Computed values

compound; space group; method; total DOS at the Fermi energy [per eV per atom]
FeCoCa₂O₆; P2₁/c, #14; r2SCAN+U; 0.013